Relaxed structures from a DFT study of interstitial O near the interface of amorphous HfO2 on amorphous In2O3

They can include metastable forms and reference structures, such as a clean host or a free molecule. Learned potentials proposed many of the starting structures, and made any amorphous part.

A periodic cell (Hf40In52O159, charge -2), relaxed in HSE06:
251
Lattice="11 0 0 0 11 0 0 0 26.2338" pbc="T T T"
O 10.862 9.488 -0.002
O 7.663 3.872 0.172
Hf 5.863 5.287 0.328
Hf 7.756 8.072 0.266
O 9.586 7.164 0.367
O 5.767 9.37 0.402
O 10.93 4.55 0.485
In 1.901 5.559 0.462
O 4.048 6.262 0.501
O 1.008 0.826 0.598
In 9.761 0.198 0.698
O 7.676 0.971 0.805
O 2.673 3.58 0.996
O 2.685 9.67 1.109
In 4.09 8.172 1.176
In 5.705 0.305 1.415
In 0.707 2.851 1.393
O 3.756 1.237 1.638
O 6.755 6.92 1.606
O 8.632 9.432 1.655
In 10.858 8.247 1.815
O 9.864 1.953 1.988
O 1.664 7.144 1.984
In 7.858 2.83 2.052
O 5.572 4.531 2.179
In 2.084 0.14 2.447
O 6.069 1.952 2.726
In 4.191 3.029 2.699
O 0.974 4.697 2.927
O 0.276 10.031 3.041
O 8.187 4.633 3.223
O 1.297 1.911 3.319
O 4.348 7.46 3.296
In 7.504 9.287 3.326
O 5.624 10.209 3.349
In 6.27 6.053 3.443
In 10.118 5.313 3.524
In 2.407 6.374 3.713
O 10.1 7.399 3.667
In 10.243 1.515 4.026
O 8.218 1.999 4.165
O 3.484 4.511 4.152
O 7.183 7.637 4.414
O 2.694 10.544 4.538
In 6.316 0.969 4.637
In 1.595 3.565 4.627
O 4.292 2.049 4.692
In 4.266 9.045 4.745
O 10.426 3.47 4.911
In 0.808 9.537 4.997
O 7.913 10.447 4.981
O 2.291 7.999 5.163
In 8.087 3.775 5.278
O 6.295 5.128 5.396
O 1.314 5.572 5.53
In 8.944 7.537 5.526
O 10.716 0.43 5.708
O 9.2 5.53 5.686
In 4.745 3.75 5.844
In 3.204 0.877 6.149
O 6.639 2.519 6.236
O 5.133 10.807 6.215
O 1.808 2.517 6.41
O 10.372 8.843 6.417
O 4.652 8.01 6.582
In 9.009 10.504 6.689
In 10.789 4.799 6.813
In 2.612 6.708 6.871
O 7.631 7.894 7.135
O 4.146 5.277 7.196
In 5.986 6.401 7.166
O 4.18 2.381 7.505
In 0.342 1.57 7.568
O 1.901 10.896 7.642
O 9.853 3.112 7.686
In 6.013 1.431 7.896
In 5.716 9.414 7.854
O 1.519 4.959 8.091
O 7.428 10.806 8.093
O 10.139 0.062 8.413
O 1.55 7.657 8.357
O 9.849 5.972 8.474
In 2.935 3.607 8.611
O 7.217 5.197 8.585
In 0.462 9.373 8.557
In 8.22 7.23 9.039
O 4.711 10.952 9.016
O 5.967 7.736 9.079
O 1.52 2.118 9.391
In 9.06 4.004 9.391
In 0.659 6.13 9.535
In 2.721 0.344 9.636
O 9.654 8.795 9.639
O 6.463 2.317 9.697
In 8.644 10.822 10.041
O 4.084 4.379 10.073
In 6.096 4.37 10.148
O 1.493 9.873 10.385
O 10.759 4.473 10.501
O 9.411 1.797 10.629
O 6.686 10.015 10.842
In 5.551 0.815 10.91
O 7.98 7.298 11.139
In 0.398 2.599 11.189
O 7.96 4.242 11.217
In 5.737 7.968 11.165
O 3.648 7.381 11.279
O 3.591 1.172 11.362
O 0.643 7.025 11.366
O 5.842 5.844 11.68
In 9.804 8.198 11.709
O 2.012 4.199 11.895
In 2.068 8.546 11.882
In 3.775 5.372 11.964
O 9.033 10.17 12.103
In 8.368 2.54 12.394
O 6.795 1.186 12.478
In 0.33 5.28 12.703
In 7.752 5.814 12.678
O 0.983 1.425 12.864
O 10.28 3.527 12.952
In 2.976 2.379 13.058
O 4.585 3.663 13.099
O 9.627 6.673 13.246
O 5.853 8.658 13.18
O 0.256 8.937 13.169
In 7.154 10.264 13.188
O 3.131 9.063 13.571
In 10.309 10.73 13.666
O 9.248 1.469 14.033
O 7.286 3.497 14.086
O 4.086 6.059 14.169
O 1.634 3.771 14.432
O 0.976 6.34 14.427
O 6.881 6.014 14.519
O 3.664 1.019 14.565
Hf 0.135 2.526 14.672
Hf 5.493 4.332 14.745
Hf 4.537 8.079 14.752
O 9.011 9.252 14.839
In 2.253 10.454 14.801
Hf 10.571 7.738 14.918
O 6.951 0.259 15.128
O 0.501 0.456 15.246
Hf 2.495 5.448 15.498
Hf 7.942 2.2 15.574
O 9.67 3.568 15.638
O 1.099 8.772 15.706
O 6.185 8.373 15.849
O 3.682 3.882 15.962
O 5.908 2.581 16.132
O 9.399 6.459 16.147
O 3.846 9.746 16.059
Hf 4.925 0.629 16.167
O 3.312 7.201 16.294
Hf 7.29 6.852 16.377
O 9.111 0.922 16.649
O 5.765 5.424 16.603
Hf 8.175 10.108 16.597
O 0.841 2.398 16.688
Hf 9.414 4.684 17.264
O 1.719 5.075 17.323
O 10.174 9.792 17.284
O 7.985 3.253 17.427
Hf 2.277 8.575 17.363
O 3.625 1.18 17.546
O 6.276 10.71 17.466
Hf 0.043 0.699 17.555
Hf 2.546 3.085 17.622
O 8.063 8.347 17.673
Hf 6.188 4.034 17.904
O 1.639 10.442 17.894
O 7.746 5.655 18.124
O 0.698 7.518 18.155
O 4.383 3.355 18.535
O 10.584 4.463 18.808
Hf 9.985 8.649 18.922
O 1.476 1.652 19.027
O 8.384 10.388 19.019
O 10.039 1.556 19.181
O 3.266 9.003 19.185
Hf 1.153 5.821 19.343
Hf 6.477 9.857 19.259
Hf 2.924 0.198 19.415
O 5.902 7.988 19.497
O 2.039 3.915 19.573
O 5.923 4.857 19.704
O 3.188 6.148 19.656
O 4.941 10.983 19.846
O 9.105 7.14 19.923
Hf 0.209 2.923 20.201
Hf 7.173 6.425 20.16
O 10.559 9.908 20.338
Hf 4.023 4.13 20.371
O 7.211 2.02 20.528
Hf 4.046 7.649 20.539
Hf 8.803 0.694 20.581
O 0.522 7.398 20.646
O 3.563 1.844 20.879
O 0.214 4.885 21.209
O 7.073 10.462 21.227
O 2.027 10.684 21.242
O 8.292 5.128 21.324
Hf 5.49 1.228 21.454
O 9.557 2.501 21.527
O 5.471 6.548 21.476
O 5.292 3.389 21.771
Hf 0.865 9.057 21.763
Hf 9.862 6.506 21.852
O 1.077 2.438 22.017
O 3.074 4.817 22.026
O 7.801 7.581 22.009
O 2.818 8.075 22.042
Hf 7.509 3.44 22.169
O 9.262 0.141 22.495
O 10.035 8.47 22.649
O 4.455 0.1 22.774
Hf 2.555 1.071 22.783
Hf 1.323 4.448 23.029
Hf 8.021 9.537 22.975
O 6.551 1.849 23.136
O 0.713 6.466 23.179
Hf 10.334 1.761 23.405
O 6.498 4.771 23.422
Hf 6.434 6.815 23.351
O 6.017 8.8 23.471
Hf 4.448 4.397 23.569
O 0.885 0.52 23.82
O 3.088 2.792 23.773
O 1.17 8.978 23.848
O 8.553 3.093 23.884
O 9.351 6.126 23.92
O 4.502 6.433 23.851
Hf 2.623 7.277 24.008
O 0.04 3.508 24.207
O 7.128 10.753 24.384
O 2.496 5.191 24.548
Hf 5.069 10.262 24.567
Hf 10.496 7.756 24.692
O 8.607 8.702 24.752
O 3.162 0.397 24.855
Hf 7.408 1.652 25.006
O 3.52 8.862 24.998
O 9.429 1.149 25.127
In 9.407 4.534 25.297
O 6.825 6.648 25.365
O 4.944 3.859 25.486
Hf 1.738 10.129 25.513
O 1.292 7.281 25.63
O 5.441 1.11 25.661
In 3.591 2.219 25.855

A periodic cell (Hf40In52O159, charge +2), relaxed in HSE06:
251
Lattice="11 0 0 0 11 0 0 0 26.2338" pbc="T T T"
O 10.986 9.438 0.026
O 6.322 9.677 0.123
Hf 5.425 5.617 0.21
Hf 7.881 7.941 0.279
O 9.686 7.105 0.378
O 10.795 4.491 0.47
O 3.672 6.435 0.514
O 1.033 0.829 0.551
In 9.946 0.133 0.704
O 7.596 0.467 0.802
In 1.62 5.64 0.771
O 2.534 3.704 0.924
O 3.099 9.963 1.122
In 0.615 2.821 1.324
In 5.308 0.356 1.46
O 6.24 7.326 1.476
O 3.598 1.502 1.626
In 3.768 8.117 1.648
O 8.743 9.258 1.721
O 9.684 1.877 1.892
O 5.532 4.708 2.023
In 10.778 8.335 1.957
In 7.796 3.153 2.077
O 1.728 7.496 2.153
In 2.05 0.244 2.492
O 6.081 2.025 2.481
In 4.175 3.227 2.669
O 8.172 5.074 2.769
O 0.976 5.026 2.864
O 0.24 10.182 3.013
O 1.175 2.042 3.223
O 5.549 10.261 3.228
In 7.452 9.428 3.293
In 6.338 6.153 3.388
In 10.033 5.396 3.572
O 4.268 7.476 3.578
O 10.233 7.476 3.813
In 2.243 6.517 3.946
In 10.076 1.6 3.955
O 8.09 2.397 4.101
O 3.408 4.573 4.148
O 7.277 7.727 4.331
In 6.286 1.142 4.548
O 2.633 10.649 4.499
O 4.35 2.134 4.595
In 1.495 3.67 4.596
O 10.38 3.569 4.671
O 7.938 10.753 4.8
In 4.185 9.143 4.939
In 0.742 9.683 5.037
O 6.336 5.157 5.351
O 2.201 8.15 5.355
O 10.623 0.565 5.633
O 1.283 5.616 5.633
In 8.952 7.587 5.601
In 8.181 3.755 5.695
O 9.2 5.567 5.673
In 4.725 3.843 5.808
In 3.174 0.967 6.124
O 5.052 10.805 6.123
O 6.599 2.515 6.266
O 1.748 2.569 6.332
O 10.292 8.996 6.422
In 8.933 10.629 6.635
O 4.604 8.04 6.705
In 10.749 5.018 7.027
In 2.609 6.813 7.066
O 7.575 7.916 7.134
O 4.157 5.311 7.228
In 5.988 6.426 7.175
O 4.137 2.445 7.436
O 9.608 3.195 7.405
In 0.311 1.627 7.516
O 1.843 10.965 7.593
In 5.929 1.449 7.888
In 5.705 9.415 7.956
O 7.353 10.839 8.004
O 1.559 5.072 8.163
O 10.065 6.494 8.32
O 10.08 0.164 8.361
In 2.942 3.672 8.601
O 7.271 5.165 8.572
O 1.629 7.757 8.588
In 0.351 9.358 8.596
O 4.659 0.029 8.98
In 8.262 7.223 9.057
O 5.969 7.679 9.099
O 1.49 2.208 9.348
In 8.7 3.517 9.365
In 2.636 0.399 9.61
O 6.596 2.402 9.614
In 0.666 6.1 9.727
O 9.554 8.914 9.677
O 10.451 4.372 9.981
In 8.595 10.832 9.997
O 4.062 4.248 10.178
In 6.05 4.505 10.174
O 1.365 10.012 10.438
O 9.309 1.82 10.623
O 6.657 10.024 10.699
In 5.579 0.821 10.88
In 0.359 2.917 11.106
O 7.943 7.322 11.154
O 3.588 7.448 11.249
In 5.69 8.013 11.162
O 3.61 1.161 11.332
O 7.831 4.257 11.311
O 0.467 7.187 11.447
O 1.669 4.766 11.537
O 5.75 5.918 11.715
In 9.697 8.287 11.802
In 2.013 8.616 11.845
In 3.667 5.434 11.963
O 9.026 10.284 12.066
In 8.283 2.58 12.443
O 6.77 1.142 12.486
O 0.974 1.605 12.724
In 7.687 5.888 12.706
O 10.245 3.687 12.878
In 0.233 5.519 12.948
In 3.062 2.222 13.064
O 4.45 3.705 13.106
O 5.838 8.713 13.164
In 10.519 0.009 13.298
O 0.21 9.066 13.293
In 7.226 10.249 13.269
O 9.517 6.797 13.379
O 3.116 9.076 13.544
O 9.296 1.56 14.013
O 7.204 3.426 14.176
O 1.622 3.919 14.234
O 3.99 6.087 14.154
O 6.758 5.974 14.547
O 3.669 0.994 14.615
Hf 0.141 2.654 14.604
O 0.797 6.424 14.739
Hf 4.523 8.094 14.706
O 8.742 9.263 14.691
Hf 5.426 4.301 14.787
In 2.26 10.412 14.841
O 0.533 0.541 15.124
Hf 10.462 8.024 15.111
O 6.924 0.34 15.164
Hf 2.454 5.493 15.515
Hf 7.97 2.192 15.626
O 9.703 3.623 15.664
O 1.216 8.814 15.739
O 6.182 8.378 15.82
O 3.622 3.847 15.929
O 3.882 9.738 16.08
Hf 4.953 0.6 16.2
O 5.932 2.579 16.279
O 9.259 6.514 16.275
O 3.356 7.178 16.323
Hf 7.177 6.806 16.413
Hf 8.108 10.052 16.489
O 9.17 0.804 16.6
O 0.912 2.431 16.613
O 5.742 5.331 16.678
O 10.062 9.332 16.904
Hf 9.425 4.724 17.302
Hf 0.121 0.74 17.392
O 1.783 5.041 17.381
Hf 2.292 8.498 17.399
O 8.07 3.22 17.481
O 6.275 10.668 17.474
O 3.685 1.139 17.637
Hf 2.603 3.095 17.63
O 7.834 8.335 17.769
O 1.553 10.384 17.887
Hf 6.266 3.965 17.982
O 7.662 5.595 18.246
O 0.694 7.461 18.175
O 4.429 3.419 18.551
O 10.643 4.41 18.805
Hf 9.918 8.567 18.797
O 8.508 10.326 18.832
O 1.522 1.631 18.954
O 10.115 1.485 19.067
Hf 6.595 9.619 19.115
O 3.188 8.977 19.252
Hf 2.948 0.105 19.366
Hf 1.265 5.773 19.364
O 5.871 7.787 19.463
O 2.154 3.835 19.638
O 3.208 6.196 19.626
O 9.116 7.105 19.906
O 5.001 10.693 19.887
Hf 0.264 2.871 20.127
O 6.18 4.411 20.093
Hf 7.184 6.336 20.228
O 10.514 9.792 20.282
Hf 8.995 0.5 20.447
Hf 4.122 3.625 20.507
O 7.258 1.722 20.604
Hf 4.069 7.598 20.576
O 0.596 7.316 20.707
O 3.678 1.653 20.806
O 7.227 10.158 21.065
O 0.326 4.829 21.212
O 1.945 10.673 21.225
O 8.471 5.056 21.295
O 9.623 2.385 21.389
Hf 5.667 0.733 21.498
O 5.533 6.583 21.619
Hf 7.492 3.416 21.822
Hf 9.963 6.439 21.827
Hf 0.907 8.993 21.752
O 1.097 2.377 22.006
O 3.251 4.669 21.967
O 7.874 7.52 22.003
O 5.417 2.801 22.132
O 2.861 7.957 22.157
O 9.347 0.025 22.425
O 10.089 8.426 22.661
O 4.264 10.845 22.672
Hf 2.508 1.023 22.761
Hf 8.095 9.435 22.867
Hf 1.375 4.37 23.015
O 6.538 4.705 23.216
Hf 10.265 1.676 23.31
O 0.665 6.363 23.274
O 6.732 0.321 23.446
Hf 6.644 6.714 23.446
O 8.252 2.687 23.549
Hf 4.501 4.36 23.588
O 6.206 8.775 23.65
O 0.868 0.481 23.849
O 3.022 2.791 23.77
O 9.234 6.12 23.891
O 1.223 8.913 23.889
O 10.839 3.513 24.053
Hf 2.707 7.227 24.133
O 4.749 6.356 24.242
O 2.615 5.176 24.406
Hf 5.028 10.301 24.428
Hf 10.548 7.704 24.685
O 8.608 8.673 24.746
O 3.183 0.464 24.815
O 3.581 8.918 25.005
O 9.341 0.983 25.104
Hf 7.428 1.634 25.055
In 9.342 4.519 25.226
O 4.968 3.859 25.518
O 7.073 6.354 25.486
Hf 1.806 10.149 25.466
O 5.46 1.054 25.654
O 1.299 7.193 25.668
In 3.492 2.324 25.834
O 7.442 10.49 26.031
O 7.862 3.338 26.183

A periodic cell (Hf40In52O158), relaxed in r2SCAN:
250
Lattice="11 0 0 0 11 0 0 0 26.2338" pbc="T T T"
O 10.844 9.511 0.003
O 7.702 3.811 0.117
Hf 7.718 8.128 0.243
O 9.554 7.205 0.299
O 5.751 9.357 0.337
Hf 5.832 5.355 0.363
O 0.988 0.854 0.54
O 10.93 4.616 0.504
In 1.885 5.615 0.541
O 4.058 6.291 0.489
In 9.721 0.23 0.636
O 7.661 1.02 0.753
O 2.705 3.625 0.967
O 2.709 9.745 1.051
In 3.998 8.167 1.332
In 5.736 0.281 1.402
In 0.729 2.883 1.36
O 3.804 1.258 1.543
O 6.786 6.94 1.613
O 8.613 9.46 1.627
In 10.847 8.298 1.841
O 9.873 1.98 1.901
O 1.767 7.291 2.006
In 7.879 2.853 2.124
O 5.609 4.532 2.166
In 2.114 0.17 2.435
O 6.074 1.948 2.7
In 4.191 3.026 2.713
O 1.062 4.818 2.898
O 0.239 10.137 3.041
O 1.373 1.972 3.25
O 8.222 4.642 3.222
O 4.367 7.453 3.343
In 7.54 9.206 3.346
O 5.66 10.17 3.292
In 6.436 5.957 3.49
In 10.159 5.325 3.573
O 10.113 7.446 3.669
In 2.418 6.4 3.785
In 10.298 1.432 3.925
O 8.259 1.939 4.128
O 3.524 4.496 4.177
O 7.223 7.583 4.48
O 2.711 10.546 4.474
In 6.339 0.919 4.612
O 4.322 1.99 4.673
O 10.452 3.424 4.741
In 1.591 3.602 4.652
In 4.294 9.034 4.806
In 0.832 9.558 5.01
O 7.921 10.402 4.982
O 2.301 8.022 5.23
In 8.273 3.625 5.436
O 6.397 5.034 5.443
O 1.313 5.579 5.575
In 8.992 7.517 5.636
O 10.755 0.44 5.676
O 9.275 5.5 5.66
In 4.802 3.698 5.838
In 3.209 0.843 6.14
O 6.687 2.411 6.223
O 5.119 10.688 6.181
O 1.841 2.53 6.421
O 10.413 8.864 6.451
O 4.653 7.908 6.612
In 9.034 10.528 6.678
In 10.781 4.912 6.994
In 2.648 6.712 6.975
In 6.03 6.327 7.176
O 7.615 7.873 7.187
O 4.186 5.183 7.254
O 9.667 3.083 7.42
In 0.345 1.571 7.527
O 4.216 2.31 7.486
O 1.904 10.863 7.609
In 6.022 1.353 7.882
In 5.752 9.314 7.875
O 1.58 4.981 8.131
O 7.429 10.751 8.084
O 10.102 6.423 8.302
O 10.153 0.078 8.399
In 2.982 3.586 8.562
O 7.307 5.121 8.593
O 1.72 7.668 8.556
In 0.416 9.259 8.573
O 4.728 10.926 9.021
In 8.295 7.136 9.077
O 5.956 7.619 9.109
In 8.731 3.465 9.327
O 1.522 2.127 9.36
In 2.687 0.317 9.608
O 6.65 2.347 9.616
In 0.719 6.033 9.691
O 9.591 8.838 9.682
O 10.472 4.33 10.014
In 8.63 10.77 10.005
O 4.076 4.17 10.183
In 6.066 4.447 10.175
O 1.38 9.942 10.438
O 9.346 1.757 10.627
O 6.691 9.969 10.847
In 5.592 0.781 10.88
In 0.37 2.817 11.089
O 7.949 7.263 11.176
In 5.712 7.972 11.177
O 7.865 4.224 11.283
O 3.601 7.405 11.276
O 3.612 1.111 11.351
O 0.497 7.104 11.43
O 1.715 4.657 11.532
O 5.765 5.862 11.738
In 9.722 8.232 11.776
In 2.019 8.571 11.875
In 3.683 5.386 11.956
O 9.031 10.236 12.092
In 8.302 2.549 12.421
O 6.744 1.163 12.516
O 0.966 1.541 12.749
In 7.704 5.805 12.734
O 10.242 3.625 12.869
In 0.257 5.434 12.897
In 3.036 2.219 13.057
O 4.459 3.679 13.121
O 5.842 8.657 13.209
O 0.219 9.006 13.251
In 7.203 10.236 13.255
In 10.502 10.957 13.341
O 9.544 6.75 13.38
O 3.108 9.056 13.586
O 9.267 1.534 14.03
O 7.222 3.516 14.13
O 1.609 3.875 14.242
O 4.021 6.065 14.18
O 3.656 0.991 14.615
Hf 0.12 2.615 14.638
O 6.783 6.034 14.575
O 0.848 6.411 14.648
Hf 4.529 8.084 14.736
Hf 5.415 4.334 14.787
O 8.798 9.248 14.783
In 2.235 10.42 14.867
Hf 10.467 7.929 15.034
O 6.914 0.333 15.162
O 0.49 0.516 15.15
Hf 2.451 5.485 15.519
Hf 7.929 2.231 15.598
O 9.688 3.656 15.631
O 1.132 8.803 15.738
O 3.597 3.848 15.934
O 6.154 8.418 15.884
O 3.862 9.742 16.097
Hf 4.936 0.619 16.201
O 5.894 2.607 16.206
O 9.316 6.556 16.256
O 3.318 7.183 16.331
Hf 7.2 6.865 16.422
Hf 8.124 10.114 16.543
O 9.1 0.916 16.648
O 0.85 2.403 16.641
O 5.708 5.402 16.674
O 10.132 9.675 17.106
Hf 9.414 4.744 17.284
O 8.018 3.279 17.438
O 1.71 5.048 17.352
Hf 2.269 8.542 17.383
Hf 0.04 0.691 17.483
O 6.274 10.727 17.506
O 3.666 1.184 17.618
Hf 2.544 3.084 17.631
O 7.931 8.4 17.753
O 1.637 10.452 17.822
Hf 6.213 4.026 17.972
O 7.692 5.658 18.197
O 0.674 7.488 18.154
O 4.369 3.431 18.521
O 10.583 4.449 18.827
Hf 9.935 8.611 18.827
O 1.463 1.63 19.001
O 8.446 10.38 19.015
O 10.038 1.546 19.143
O 3.183 9.003 19.224
Hf 6.534 9.76 19.214
Hf 2.936 0.169 19.383
Hf 1.196 5.793 19.351
O 5.872 7.901 19.437
O 2.055 3.869 19.619
O 3.21 6.114 19.622
O 6.007 4.677 19.905
O 9.13 7.115 19.936
O 4.955 10.844 19.899
Hf 0.214 2.9 20.179
Hf 7.175 6.381 20.18
O 10.683 9.803 20.196
Hf 8.781 0.737 20.523
O 7.171 2.002 20.498
Hf 4.048 3.912 20.451
Hf 4.031 7.616 20.502
O 0.607 7.295 20.692
O 3.638 1.817 20.824
O 0.234 4.822 21.25
O 7.114 10.408 21.209
O 8.349 5.095 21.346
O 2.032 10.713 21.259
Hf 5.556 1.06 21.501
O 9.526 2.504 21.517
O 5.484 6.618 21.511
Hf 0.904 9.04 21.686
Hf 9.936 6.426 21.831
O 1.081 2.413 22.007
O 5.303 3.195 21.991
O 3.131 4.815 22.018
O 7.782 7.606 21.974
O 2.834 8.068 22.049
Hf 7.476 3.445 22.131
O 9.394 0.069 22.364
O 10.059 8.433 22.578
O 4.42 0.051 22.804
Hf 2.517 1.062 22.8
Hf 8.209 9.444 22.797
Hf 1.363 4.386 23.051
O 6.856 1.528 23.177
O 0.711 6.401 23.218
Hf 10.267 1.772 23.379
O 6.491 4.855 23.356
Hf 6.42 6.881 23.363
Hf 4.447 4.448 23.603
O 6.262 9.044 23.63
O 3.059 2.824 23.772
O 1.129 8.999 23.816
O 0.839 0.566 23.86
O 8.543 3.258 23.858
O 9.3 6.237 23.903
O 4.513 6.52 23.887
Hf 2.57 7.262 23.991
O 0.039 3.485 24.226
O 2.543 5.196 24.565
Hf 4.914 10.187 24.622
Hf 10.479 7.819 24.693
O 8.622 8.97 24.743
O 3.129 0.435 24.857
O 9.214 1.093 24.997
O 3.442 8.88 24.96
Hf 7.378 2.01 25.139
In 9.451 4.658 25.284
O 6.848 6.663 25.357
O 5.56 0.963 25.506
O 5.086 3.782 25.463
Hf 1.676 10.173 25.498
O 1.258 7.301 25.637
In 3.604 2.238 25.84
